Simulation summary

the isolated neutral N–Rb diatomic system (lowest-energy state found, zero impact parameter, as a function of c.m. collision energy) was studied in scalar-relativistic MP2 (remark: not checked against measurements), where its minimum approach distance at an energy of 1 eV equals 1.879 Å, its minimum approach distance at an energy of 3 eV equals 1.585 Å, its minimum approach distance at an energy of 10 eV equals 1.294 Å, its minimum approach distance at an energy of 30 eV equals 1.071 Å, its minimum approach distance at an energy of 100 eV equals 0.839 Å and its minimum approach distance at an energy of 300 eV equals 0.621 Å. the isolated neutral H–Ni diatomic system (lowest-energy state found, zero impact parameter, as a function of c.m. collision energy) was studied in scalar-relativistic CCSD(T) (remark: not checked against measurements), where its minimum approach distance at an energy of 1000 eV equals 0.1566 Å and its minimum approach distance at an energy of 3000 eV equals 0.0781 Å. Within scalar-relativistic PBE0, the isolated neutral Mg–Hf diatomic system (lowest-energy state found, zero impact parameter, as a function of c.m. collision energy) (remark: not checked against measurements; lacks spin-orbit coupling, which matters here) is found to have a minimum approach distance at an energy of 1 eV of 2.296 Å, a minimum approach distance at an energy of 3 eV of 2.034 Å, a minimum approach distance at an energy of 10 eV of 1.648 Å, a minimum approach distance at an energy of 30 eV of 1.324 Å and a minimum approach distance at an energy of 100 eV of 1.016 Å. Within scalar-relativistic r2SCAN, the isolated neutral Rb–Pt diatomic system (lowest-energy state found, zero impact parameter, as a function of c.m. collision energy) (remark: not checked against measurements; lacks spin-orbit coupling, which matters here) is found to have a minimum approach distance at an energy of 1 eV of 1.906 Å, a minimum approach distance at an energy of 3 eV of 1.815 Å, a minimum approach distance at an energy of 10 eV of 1.643 Å, a minimum approach distance at an energy of 30 eV of 1.437 Å and a minimum approach distance at an energy of 100 eV of 1.182 Å. Within scalar-relativistic Hartree-Fock, the isolated neutral F–Ba diatomic system (lowest-energy state found, zero impact parameter, as a function of c.m. collision energy) (remark: not checked against measurements) is found to have a minimum approach distance at an energy of 1 eV of 1.589 Å, a minimum approach distance at an energy of 3 eV of 1.523 Å, a minimum approach distance at an energy of 10 eV of 1.374 Å, a minimum approach distance at an energy of 30 eV of 1.179 Å, a minimum approach distance at an energy of 100 eV of 0.949 Å and a minimum approach distance at an energy of 300 eV of 0.732 Å. the isolated neutral Mn–Se diatomic system (lowest-energy state found, zero impact parameter, as a function of c.m. collision energy) was studied in scalar-relativistic ωB97M-V (remark: not checked against measurements), where its minimum approach distance at an energy of 1000 eV equals 0.552 Å and its minimum approach distance at an energy of 3000 eV equals 0.387 Å. Within scalar-relativistic CCSD(T), the isolated neutral C–In diatomic system (lowest-energy state found, zero impact parameter, as a function of c.m. collision energy) (remark: not checked against measurements) is found to have a minimum approach distance at an energy of 1000 eV of 0.4217 Å and a minimum approach distance at an energy of 3000 eV of 0.2695 Å. Within scalar-relativistic ωB97M-V, a free pair of neutral strontium atoms (lowest-energy state found, zero impact parameter, as a function of c.m. collision energy) (remark: not checked against measurements) is found to have a minimum approach distance at an energy of 1 eV of 3.276 Å, a minimum approach distance at an energy of 3 eV of 2.612 Å, a minimum approach distance at an energy of 10 eV of 1.953 Å, a minimum approach distance at an energy of 30 eV of 1.570 Å, a minimum approach distance at an energy of 100 eV of 1.204 Å and a minimum approach distance at an energy of 300 eV of 0.906 Å. Within scalar-relativistic CCSD(T), the isolated neutral Li–Fe diatomic system (lowest-energy state found, zero impact parameter, as a function of c.m. collision energy) (remark: not checked against measurements) is found to have a minimum approach distance at an energy of 1000 eV of 0.2592 Å and a minimum approach distance at an energy of 3000 eV of 0.1491 Å. Within scalar-relativistic PBE0, the isolated neutral Mn–La diatomic system (lowest-energy state found, zero impact parameter, as a function of c.m. collision energy) (remark: not checked against measurements) is found to have a minimum approach distance at an energy of 1000 eV of 0.619 Å and a minimum approach distance at an energy of 3000 eV of 0.4453 Å. an isolated pair of neutral Ru and In atoms (lowest electronic state found, head-on collision, by centre-of-mass energy) was studied in scalar-relativistic Hartree-Fock (remark: not checked against measurements), where its minimum approach distance at an energy of 1 eV equals 2.281 Å, its minimum approach distance at an energy of 3 eV equals 2.072 Å, its minimum approach distance at an energy of 10 eV equals 1.792 Å, its minimum approach distance at an energy of 30 eV equals 1.523 Å, its minimum approach distance at an energy of 100 eV equals 1.213 Å and its minimum approach distance at an energy of 300 eV equals 0.946 Å. the isolated neutral Sb–Re diatomic system (lowest-energy state found, zero impact parameter, as a function of c.m. collision energy) was studied in scalar-relativistic Hartree-Fock (remark: not checked against measurements; lacks spin-orbit coupling, which matters here), where its minimum approach distance at an energy of 1 eV equals 2.327 Å, its minimum approach distance at an energy of 3 eV equals 2.119 Å, its minimum approach distance at an energy of 10 eV equals 1.854 Å, its minimum approach distance at an energy of 30 eV equals 1.585 Å, its minimum approach distance at an energy of 100 eV equals 1.273 Å and its minimum approach distance at an energy of 300 eV equals 1.004 Å. Within scalar-relativistic MP2, the isolated neutral B–Ta diatomic system (lowest-energy state found, zero impact parameter, as a function of c.m. collision energy) (remark: not checked against measurements; lacks spin-orbit coupling, which matters here) is found to have a minimum approach distance at an energy of 30 eV of 1.049 Å, a minimum approach distance at an energy of 100 eV of 0.816 Å and a minimum approach distance at an energy of 300 eV of 0.610 Å. Within scalar-relativistic PBE0, the isolated neutral C–Ag diatomic system (lowest-energy state found, zero impact parameter, as a function of c.m. collision energy) (remark: not checked against measurements) is found to have a minimum approach distance at an energy of 1 eV of 1.522 Å, a minimum approach distance at an energy of 3 eV of 1.427 Å, a minimum approach distance at an energy of 10 eV of 1.251 Å, a minimum approach distance at an energy of 30 eV of 1.044 Å, a minimum approach distance at an energy of 100 eV of 0.812 Å and a minimum approach distance at an energy of 300 eV of 0.619 Å. Within scalar-relativistic LDA, the isolated neutral As–Xe diatomic system (lowest-energy state found, zero impact parameter, as a function of c.m. collision energy) (remark: not checked against measurements) is found to have a minimum approach distance at an energy of 1000 eV of 0.671 Å and a minimum approach distance at an energy of 3000 eV of 0.473 Å. the isolated neutral Be–Sb diatomic system (lowest-energy state found, zero impact parameter, as a function of c.m. collision energy) was studied in scalar-relativistic PBE0 (remark: not checked against measurements), where its minimum approach distance at an energy of 1 eV equals 1.756 Å, its minimum approach distance at an energy of 3 eV equals 1.626 Å, its minimum approach distance at an energy of 10 eV equals 1.389 Å, its minimum approach distance at an energy of 30 eV equals 1.100 Å, its minimum approach distance at an energy of 100 eV equals 0.809 Å and its minimum approach distance at an energy of 300 eV equals 0.587 Å. the isolated neutral N–Mg diatomic system (lowest-energy state found, zero impact parameter, as a function of c.m. collision energy) was studied in scalar-relativistic ωB97M-V (remark: not checked against measurements), where its minimum approach distance at an energy of 1 eV equals 1.590 Å, its minimum approach distance at an energy of 3 eV equals 1.449 Å, its minimum approach distance at an energy of 10 eV equals 1.218 Å, its minimum approach distance at an energy of 30 eV equals 0.943 Å, its minimum approach distance at an energy of 100 eV equals 0.659 Å and its minimum approach distance at an energy of 300 eV equals 0.4643 Å. Within scalar-relativistic CCSD(T), an isolated pair of neutral Ar and Kr atoms (lowest electronic state found, head-on collision, by centre-of-mass energy) (remark: the same calculation in r2SCAN missed its lab check on noble gases' repulsion below 80 eV) is found to have a minimum approach distance at an energy of 1 eV of 2.552 Å, a minimum approach distance at an energy of 3 eV of 2.233 Å, a minimum approach distance at an energy of 10 eV of 1.853 Å, a minimum approach distance at an energy of 30 eV of 1.472 Å, a minimum approach distance at an energy of 100 eV of 1.085 Å and a minimum approach distance at an energy of 300 eV of 0.797 Å. Within scalar-relativistic ωB97M-V, the isolated neutral S–Sb diatomic system (lowest-energy state found, zero impact parameter, as a function of c.m. collision energy) (remark: not checked against measurements) is found to have a minimum approach distance at an energy of 1000 eV of 0.577 Å and a minimum approach distance at an energy of 3000 eV of 0.3881 Å. Within scalar-relativistic r2SCAN, the isolated neutral Li–S diatomic system (lowest-energy state found, zero impact parameter, as a function of c.m. collision energy) (remark: not checked against measurements) is found to have a minimum approach distance at an energy of 1000 eV of 0.2217 Å and a minimum approach distance at an energy of 3000 eV of 0.1157 Å. the isolated neutral Mn–Rb diatomic system (lowest-energy state found, zero impact parameter, as a function of c.m. collision energy) was studied in scalar-relativistic r2SCAN (remark: not checked against measurements), where its minimum approach distance at an energy of 1000 eV equals 0.574 Å and its minimum approach distance at an energy of 3000 eV equals 0.3963 Å. Within scalar-relativistic LDA, the isolated neutral Cu–Rh diatomic system (lowest-energy state found, zero impact parameter, as a function of c.m. collision energy) (remark: not checked against measurements) is found to have a minimum approach distance at an energy of 1000 eV of 0.607 Å and a minimum approach distance at an energy of 3000 eV of 0.4362 Å. an isolated pair of neutral Se and Sb atoms (lowest electronic state found, head-on collision, by centre-of-mass energy) was studied in scalar-relativistic PBE0 (remark: not checked against measurements), where its minimum approach distance at an energy of 1000 eV equals 0.668 Å and its minimum approach distance at an energy of 3000 eV equals 0.472 Å. the isolated neutral He–Sb diatomic system (lowest-energy state found, zero impact parameter, as a function of c.m. collision energy) was studied in scalar-relativistic ωB97M-V (remark: not checked against measurements), where its minimum approach distance at an energy of 1000 eV equals 0.2854 Å and its minimum approach distance at an energy of 3000 eV equals 0.1624 Å.